At the GGA-PBEsol level, beta-NaFeO2-type ZnGeN$_2$ (+3% (001) biaxial strain, out-of-plane dimension fixed) shows a mean distance to the nearest neighbour of 1.941 Å, a shortest distance from Zn to its first shell of neighbours of 2.061 Å and a longest distance from Zn to its first shell of neighbours of 2.101 Å.
According to GGA-PBEsol, CuTa$_3$O$_8$ in No. 59 (at the lattice parameters of NaTa$_3$O$_8$) has a mean distance to the nearest neighbour of 1.885 Å and a mean distance from the Cu site to its 5 nearest neighbours of 2.408 Å.
At the r²SCAN level, CuInS2 in I-42d (on the lattice of CuInSe2) shows a mean distance to the nearest neighbour of 2.485 Å and a mean distance from the S site to its 4 nearest neighbours of 2.518 Å.
At the PBE+D3(BJ) level, CdHg3Br8 in P-42m (+2% biaxial strain in the (001) plane, other dimensions held) shows a mean distance to the nearest neighbour of 2.664 Å, a shortest distance from Br to its first shell of neighbours of 2.644 Å and a longest distance from Br to its first shell of neighbours of 2.680 Å.
According to PBE+D3(BJ), TiMoS$_2$Se$_2$ in No. 156 (uniaxial strain ∥ [1$\bar{1}$00]: -1.5%, transverse dimensions constant) has a mean distance to the nearest neighbour of 2.442 Å, a shortest distance from S to its first shell of neighbours of 2.385 Å and a longest distance from S to its first shell of neighbours of 2.414 Å.
At the r²SCAN level, Mg$_2$Cd$_2$ZnHgTe$_6$ in No. 5 (+1% (100) biaxial strain, out-of-plane dimension fixed) shows a mean distance to the nearest neighbour of 2.769 Å, a shortest distance from Cd to its first shell of neighbours of 2.844 Å and a longest distance from Cd to its first shell of neighbours of 2.856 Å.
According to GGA-PBEsol, CoAl in No. 198 (shear strain of +2.4% between the [110] and [001] directions) has a mean distance to the nearest neighbour of 2.361 Å, a shortest distance from Al to its first shell of neighbours of 2.346 Å and a longest distance from Al to its first shell of neighbours of 2.849 Å.
According to GGA-PBEsol, HfCrN$_2$ in No. 187 (at the lattice parameters of HfMoN$_2$) (remark: doubtful) has a mean distance to the nearest neighbour of 2.168 Å and a mean distance from the Cr site to its 6 nearest neighbours of 2.107 Å.
According to GGA-PBE, SrCaTa$_2$O$_6$ in No. 121 (at the lattice parameters of SrCaRu$_2$O$_6$) has a mean distance to the nearest neighbour of 2.096 Å and a mean distance from the Ta site to its 6 nearest neighbours of 1.996 Å.
According to GGA-PBEsol, MgAl2S4 in Pnma (+2.25% biaxial strain in the (010) plane, other dimensions held) has a mean distance to the nearest neighbour of 2.341 Å, a shortest distance from S to its first shell of neighbours of 2.255 Å and a longest distance from S to its first shell of neighbours of 2.661 Å.
At the GGA-PBE level, ordered Sn$_{0.75}$Si$_{0.25}$ in No. 156 (-3% (0001) biaxial strain, out-of-plane dimension fixed) shows a mean distance to the nearest neighbour of 2.662 Å, a shortest distance from Si to its first shell of neighbours of 2.599 Å and a longest distance from Si to its first shell of neighbours of 2.638 Å.
At the GGA-PBEsol level, Ag$_2$HgI$_4$ in No. 82 (+2.4% (001) biaxial strain, out-of-plane dimension fixed) shows a mean distance to the nearest neighbour of 2.808 Å, a shortest distance from Ag to its first shell of neighbours of 2.803 Å and a longest distance from Ag to its first shell of neighbours of 2.809 Å.
According to GGA-PBEsol, a two-dimensional crystal of Al$_6$Se$_5$S (biaxial in-plane strain ε = +1%) has a mean distance to the nearest neighbour of 2.416 Å, a height between the outermost atoms of 4.943 Å, a shortest distance from S to its first shell of neighbours of 2.337 Å and a longest distance from S to its first shell of neighbours of 2.337 Å.
According to GGA-PBE, HfNbCN in No. 156 (at the lattice parameters of HfZrCN) has a mean distance to the nearest neighbour of 2.292 Å and a mean distance from the Nb site to its 6 nearest neighbours of 2.295 Å.
According to GGA-PBEsol, ZrNbO$_4$ in No. 123 (shear strain of +3.38% between the [110] and [001] directions) has a mean distance to the nearest neighbour of 2.143 Å, a shortest distance from O to its first shell of neighbours of 2.138 Å and a longest distance from O to its first shell of neighbours of 2.544 Å.
According to GGA-PBEsol, Sr$_2$FeCuO$_6$ in No. 225 (uniaxial strain ∥ [111]: +2.4%, transverse dimensions constant) has a mean distance to the nearest neighbour of 2.042 Å, a shortest distance from Sr to its first shell of neighbours of 2.692 Å and a longest distance from Sr to its first shell of neighbours of 2.745 Å.
According to rev-vdW-DF2, HgGeS$_2$ in No. 187 (at the lattice parameters of HgSnS$_2$) has a mean distance to the nearest neighbour of 2.526 Å and a mean distance from the Ge site to its 3 nearest neighbours of 2.591 Å.
At the GGA-PBEsol level, a sheet of WPt2Se6 shows a mean distance to the nearest neighbour of 2.505 Å, a height between the outermost atoms of 3.133 Å, a lattice constant a of 6.029 Å and a mean distance from the Se site to its 3 nearest neighbours of 2.549 Å.
According to GGA-PBEsol, ordered Hf$_{0.5}$Ti$_{0.5}$O$_2$ in No. 12 (+2.4% (001) biaxial strain, out-of-plane dimension fixed) has a mean distance to the nearest neighbour of 1.986 Å, a shortest distance from Hf to its first shell of neighbours of 2.055 Å and a longest distance from Hf to its first shell of neighbours of 2.161 Å.
According to GGA-PBE, AuAg$_9$In$_2$ in No. 65 (shear strain of +1.12% between the [001] and [010] directions) has a mean distance to the nearest neighbour of 2.931 Å, a shortest distance from Ag to its first shell of neighbours of 2.909 Å and a longest distance from Ag to its first shell of neighbours of 3.044 Å.
At the GGA-PBEsol level, ordered CoGe$_{0.25}$Si$_{0.75}$ in No. 146 (-3.6% (10$\bar{1}$0) biaxial strain, out-of-plane dimension fixed) shows a mean distance to the nearest neighbour of 2.264 Å, a shortest distance from Si to its first shell of neighbours of 2.253 Å and a longest distance from Si to its first shell of neighbours of 2.732 Å.
At the GGA-PBE level, C49 TiSi$_2$ (uniaxial strain ∥ [010]: +2%, transverse dimensions constant) shows a mean distance to the nearest neighbour of 2.508 Å, a shortest distance from Ti to its first shell of neighbours of 2.598 Å and a longest distance from Ti to its first shell of neighbours of 2.861 Å.
At the GGA-PBEsol level, AsGa$_2$N$_3$ in No. 44 (at the lattice parameters of InGa$_2$N$_3$) shows a mean distance to the nearest neighbour of 1.967 Å and a mean distance from the As site to its 4 nearest neighbours of 2.166 Å.
According to GGA-PBE, LaLuO$_3$ in No. 156 (-0.8% (0001) biaxial strain) (remark: doubtful) has a mean distance to the nearest neighbour of 2.278 Å and a shortest distance from Lu to its first shell of neighbours of 2.155 Å.